First-principles data

With DFT-PBEsol, we obtain for monoclinic Ag2AsO3F in C2/c (uniaxially strained by -1.5% along [100]) an energy relative to the unstrained cell of 0.349 meV/atom and a uniaxial stress, positive in tension of -0.371 GPa. With PET-MAD-S 1.6+D3(BJ) (machine-learned potential), we obtain for orthorhombic beryllium bromide in Ibam (uniaxially strained by -1.5% along [001]) an energy relative to the unstrained cell of 1.065 meV/atom and a uniaxial stress, positive in tension of -0.821 GPa. With DFT-PBE, we obtain for Cu2ZnSnS4 in I-4 (+1% uniaxial strain along [001]) an energy relative to the unstrained cell of 0.319 meV/atom and a uniaxial stress, positive in tension of 0.501 GPa. Calculations on In3GaSe2S2 in R3m (+2.4% biaxial strain in the (0001) plane, other dimensions held) with r2SCAN+D3(BJ) yield an energy relative to the unstrained cell of 9.454 meV/atom and a mean in-plane stress, positive in tension of 2.314 GPa. Calculations on hexagonal MoSiC2 in P6_3mc (ε_biax = -2% in the (0001) plane) with MACE-MPA-0 (machine-learned potential) yield an energy relative to the unstrained cell of 8.761 meV/atom and a mean in-plane stress, positive in tension of -6.266 GPa. Calculations on MoO3 in Cmcm (+2.4% shear strain between [100] and [001]) with rev-vdW-DF2 yield an energy relative to the unstrained cell of 1.733 meV/atom and a shear stress of 1.815 GPa. With PET-OMat-S (machine-learned potential), we obtain for orthorhombic WMo3N2 in Imm2 (ε_biax = +1.6% in the (100) plane) an energy relative to the unstrained cell of 12.22 meV/atom and a mean in-plane stress, positive in tension of 9.472 GPa. With DFT-PBEsol, we obtain for trigonal MgZnO2 in P3m1 (uniaxially strained by -1% along [0001]) an energy relative to the unstrained cell of 0.418 meV/atom and a uniaxial stress, positive in tension of -1.046 GPa. With DFT-PBE, we obtain for monoclinic Ge2Si in C2/m (ε_biax = +1% in the (001) plane) an energy relative to the unstrained cell of 2.097 meV/atom and a mean in-plane stress, positive in tension of 1.462 GPa. With DFT-PBE, we obtain for CsGaS2-mC16 in C2/c (uniaxially strained by +0.5% along [010]) an energy relative to the unstrained cell of -0.001 meV/atom and a uniaxial stress, positive in tension of 0.073 GPa. Calculations on Mg2Zn3O5 in R3m (-3% uniaxial strain along [0001], other dimensions held) with SevenNet-0 (machine-learned potential) yield an energy relative to the unstrained cell of 7.453 meV/atom and a uniaxial stress, positive in tension of -6.459 GPa. Calculations on orthorhombic GeSi2C2Sn in Imm2 (biaxially strained by +1.5% in the (010) plane, cell otherwise fixed) with PET-OMat-S (machine-learned potential) yield an energy relative to the unstrained cell of 6.289 meV/atom and a mean in-plane stress, positive in tension of 4.175 GPa.